{"formula": "K2PtF6", "sg": "P-3m1", "case": "O substituting for F, 8.33% O", "xc": "HSE06@PBE", "remark": "doubtful", "calculated largest spacing between adjacent energy levels near the Fermi level [eV]": 2.288}
{"formula": "Ba2SrO3", "sg": "No. 164", "xc": "HSE06 hybrid DFT", "calculated largest spacing between adjacent energy levels near the Fermi level [eV]": 3.774, "calculated highest occupied to lowest unoccupied eigenvalue gap [eV]": 3.774}
{"formula": "MgBrI", "case": "S substituting for I in a sheet, 1 in 12", "xc": "DFT (PBEsol)", "calculated largest spacing between adjacent energy levels near the Fermi level [eV]": 3.515, "calculated highest occupied to lowest unoccupied eigenvalue gap [eV]": 0.000}
{"formula": "α-CsCl", "sg": "Pm-3m", "case": "neutral F interstitial, 32-atom cell", "xc": "PW91", "calculated largest spacing between adjacent energy levels near the Fermi level [eV]": 4.339, "measured": "undoped CsCl (CsCl type, Pm-3m): band gap = 8.3 eV (mostly low-temperature values)"}